DFT results

## lithium gallium disulfide (space group P-3m1)
PBE+D3(BJ) results
effective mass of electrons: 0.41 m_0

## MoO3-II (space group P21/m), sheet, 1 layer
r2SCAN+rVV10 results
CBM depth below vacuum: 6.89 eV
lab value: MoO3 (Pnma): electron affinity = 6.4 eV

## RuFe2Ni (space group P4/mmm), (110) surface, 8.4 Å film
DFT (PBEsol) results
remark: doubtful: the cells may differ in a second way, such as a distortion that only some of them made, so their differences needn't come from the stated change
DOS within ~0.2 eV of EF: 1.338 states/eV per atom
spin polarization ratio near the Fermi energy: -8.82 %
largest single-site spin moment (m_max): 2.676 μ_B

## ilmenite sodium metabismuthate, (11-20) face, 5.6-Å-thick slab
r2SCAN+rVV10 results
CBM depth below vacuum: 5.45 eV

## Si2GeSn (space group P3m1), Bi(Sn) (site 2 of 2), 1 of 8 replaced
DFT (PBE) results
substitutional energy: 0.85 eV

## wurtzite GaSb (space group P63mc), (10-10) surface, 15.2 Å film
hybrid DFT (HSE06) results
CBM depth below vacuum: 3.78 eV
lab value: GaSb (F-43m): electron affinity = 4.06 eV (approximate value)

## AlB3As4 (space group P-43m)
PBEsol+D3 results
remark: doubtful: it includes the strain energy of another functional's geometry
E_form: 0.08 eV per atom

## ZrHf3C2N2 (space group Pm), V(N)^{×} (next to 5 Hf and 1 Zr), 32-atom supercell, elemental reference states
PET-OMat-S (machine-learned potential) results
formation energy E_f: 3.44 eV